Formula; Space group; System; Functional; Remark; Result
Ta5N6; P6_3/mcm, hexagonal; interstitial C diffusion, resting configuration: C on an N site, N pushed out, highest-energy saddle for in-plane (001) diffusion, C bonded to 2 N and 3 Ta; r2SCAN; the real crystal is probably full of vacancies, unlike this ideal one; "shortest C-N interatomic distance 1.75 Å; shortest C-Ta interatomic distance 1.93 Å; distance from C to the nearest ideal N lattice site 1.37 Å; jump length of C 2.66 Å"
TiAlN2; I4_1/amd, tetragonal; interstitial C diffusion, kick-out ground state C_N, highest-energy saddle point of three-dimensional diffusion, nearest neighbours of C: 2 N, 1 Al, 1 Ti; r2SCAN; -; "shortest C-N interatomic distance 1.61 Å; shortest C-Al interatomic distance 1.78 Å; shortest C-Ti interatomic distance 1.84 Å; distance from C to the nearest ideal Al lattice site 1.28 Å; jump length of C 2.19 Å"